Q: What does rev-vdW-DF2 give for an ordered monolayer of the sulfonic acid C10H5F17O3S (R-SO3H → RSO3* + ½ H2, R = 1H,1H,2H,2H-perfluorodecyl) on clean RuAl(110) surface (3.19 molecules/nm², 2 per cell) (remark: this kind of calculation missed its lab check; r2SCAN+rVV10's magnetism here may be an artefact)?
A: The monolayer thickness (from the uncoated surface's top atom to the molecules', not counting H) is 14.4 Å.

Task: estimate the rev-vdW-DF2 result for an ordered monolayer of the sulfonic acid C4H10O3S (R-SO3H → RSO3* + H*, R = butyl, H* on a surface anion) on bare TiO2(110) in the rutile structure (5.23 molecules/nm², 2 per cell) (remark: this kind of calculation missed its lab check; sensitive to the slab's thickness; not every molecule is bonded to the surface; protons moved, so the layer isn't quite the equation's product).
Answer: monolayer thickness (from the uncoated surface's top atom to the molecules', not counting H) 7.3 Å

Task: estimate the rev-vdW-DF2 result for an ordered monolayer of the alcohol C8H18O (R-OH → RO* + H*, R = octyl, H* on a surface anion) on clean AlN(10-10) surface (3.24 molecules/nm², 1 per cell) (remark: this kind of calculation missed its lab check).
Answer: monolayer thickness (from the uncoated surface's top atom to the molecules', not counting H) 7.5 Å

Task: estimate the rev-vdW-DF2 result for an ordered monolayer of the amine C12H27N (R-NH2 → RNH2*, R = dodecyl) on pristine (10-10) surface of wurtzite ZnO (3.98 molecules/nm², 2 per cell) (remark: this kind of calculation missed its lab check).
Answer: monolayer thickness (from the uncoated surface's top atom to the molecules', not counting H) 12.1 Å

Q: What does rev-vdW-DF2 give for an ordered monolayer of the alcohol C12H26O (R-OH → RO* + ½ H2, R = dodecyl) on bare (100)-oriented copper surface (5.26 molecules/nm², 2 per cell) (remark: this kind of calculation missed its lab check)?
A: The monolayer thickness (from the uncoated surface's top atom to the molecules', not counting H) is 14.6 Å.

Q: What does rev-vdW-DF2 give for an ordered monolayer of the carboxylic acid C13H23F3O2 (R-COOH → RCOO* + ½ H2, R = 12,12,12-trifluorododecyl) on bare (111)-oriented nickel surface (4.81 molecules/nm², 1 per cell) (remark: this kind of calculation missed its lab check)?
A: The monolayer thickness (from the uncoated surface's top atom to the molecules', not counting H) is 16.8 Å.

Q: What does rev-vdW-DF2 give for an ordered monolayer of the phosphonic acid C18H39O3P (R-PO(OH)2 → RPO3* + H2, R = octadecyl) on bare (0001)-oriented cobalt surface (3.81 molecules/nm², 1 per cell) (remark: this kind of calculation missed its lab check)?
A: The monolayer thickness (from the uncoated surface's top atom to the molecules', not counting H) is 19.0 Å.

Q: What does rev-vdW-DF2 give for an ordered monolayer of the phosphonic acid C12H24F3O3P (R-PO(OH)2 → RPO3H* + ½ H2, R = 12,12,12-trifluorododecyl) on bare (111)-oriented platinum surface (3.75 molecules/nm², 1 per cell) (remark: this kind of calculation missed its lab check)?
A: The monolayer thickness (from the uncoated surface's top atom to the molecules', not counting H) is 14.8 Å.

Task: estimate the rev-vdW-DF2 result for an ordered monolayer of the carboxylic acid C19H38O2 (R-COOH → RCOO* + ½ H2, R = octadecyl) on bare (111)-oriented aluminum surface (3.63 molecules/nm², 1 per cell) (remark: this kind of calculation missed its lab check).
Answer: monolayer thickness (from the uncoated surface's top atom to the molecules', not counting H) 18.0 Å

Q: What does rev-vdW-DF2 give for an ordered monolayer of the phosphonic acid C18H39O3P (R-PO(OH)2 → RPO3H* + H*, R = octadecyl, H* on a surface anion) on unpassivated (010) face of β-Ga2O3 (4.37 molecules/nm², 3 per cell) (remark: this kind of calculation missed its lab check; protons moved, so the layer isn't quite the equation's product)?
A: The monolayer thickness (from the uncoated surface's top atom to the molecules', not counting H) is 21.1 Å.

Q: What does rev-vdW-DF2 give for an ordered monolayer of the phosphonic acid C7H9O3P (R-PO(OH)2 → RPO3H* + ½ H2, R = benzyl) on bare Ir(111) (5.24 molecules per nm², 2 per cell) (remark: this kind of calculation missed its lab check)?
A: The monolayer thickness (from the uncoated surface's top atom to the molecules', not counting H) is 8.4 Å.